formula  system  theory  remark  result
zircon-type ZrSiO4  Ar_{i}  r2SCAN  this charge state isn't settled  Ar–O nearest-neighbour bond length for charge -1 2.36 angstrom; Ar–O nearest-neighbour bond length for charge -2 2.37 angstrom
alpha-NbO2  Ar_{i}  DD-RSH-CAM  this charge state isn't settled  Ar–O nearest-neighbour bond length for charge +2 2.34 angstrom; Ar–O nearest-neighbour bond length for charge -2 2.36 angstrom